First-principles data

charge-compensated Ca-doped tetragonal Hf$_{0.5}$Zr$_{0.5}$O$_{2}$ (P42/nmc) with Ca on 3.12% of cation sites and vacancies on 1.56% of O sites (coherent with the (111) plane of the polar phase at +2% biaxial strain, in its own most stable orientation, one SQS supercell (Zr$_{16}$Hf$_{15}$CaO$_{63}$)) was studied in PBEsol (remark: the same calculation in r2SCAN+rVV10 missed its lab check; the tetragonal cell is distorted, and is tetragonal only on average; linear only in small fields), where its mean static permittivity (at fixed strain) equals 39.8, its static permittivity normal to the film (at fixed strain, with its fourfold axis at about 55° to the film's normal) equals 31.4, its lowest principal static permittivity (at fixed strain) equals 20.9, its middle principal static permittivity (at fixed strain) equals 39.6 and its highest principal static permittivity (at fixed strain) equals 58.8. charge-compensated Cd-doped tetragonal HfO$_{2}$ (P42/nmc) with Cd on 9.38% of cation sites and vacancies on 4.69% of O sites (fully relaxed Hf$_{29}$Cd$_{3}$O$_{61}$ supercell, one special quasi-random structure) was studied in r2SCAN (remark: the same calculation in r2SCAN+rVV10 missed its lab check; the tetragonal cell is distorted, and is tetragonal only on average; linear only in small fields), where its mean static permittivity (at fixed strain) equals 29.6, its lowest principal static permittivity (at fixed strain) equals 24.0, its middle principal static permittivity (at fixed strain) equals 29.0 and its highest principal static permittivity (at fixed strain) equals 35.8. Within r²SCAN+rVV10, tetragonal (P42/nmc) ZrO2 with Al on 6.25% of the cation sites and compensating vacancies on 1.56% of the O sites (clamped to the polar phase's (111) plane at +3% biaxial strain, in its own lowest orientation, one quasi-random Zr30Al2O63 cell) (remark: this method missed its lab check; the tetragonal cell is distorted, and is tetragonal only on average) is found to have a mean static permittivity (at fixed strain) of 40.5, a static permittivity normal to the film (at fixed strain, with its fourfold axis at about 55° to the film's normal) of 30.9, a lowest principal static permittivity (at fixed strain) of 19.2, a middle principal static permittivity (at fixed strain) of 36.2 and a highest principal static permittivity (at fixed strain) of 66.1. Within r2SCAN, tetragonal (P42/nmc) HfO2 with Ti on 6.25% of the cation sites (clamped to the polar phase's (111) plane at -1% biaxial strain, in its own lowest orientation, one quasi-random Hf30Ti2O64 cell) (remark: the same calculation in r2SCAN+rVV10 missed its lab check; the tetragonal cell is distorted, and is tetragonal only on average; linear only in small fields) is found to have a mean static permittivity (at fixed strain) of 35.5, a static permittivity normal to the film (at fixed strain, with its fourfold axis at about 55° to the film's normal) of 30.9, a lowest principal static permittivity (at fixed strain) of 18.2, a middle principal static permittivity (at fixed strain) of 36.5 and a highest principal static permittivity (at fixed strain) of 51.7.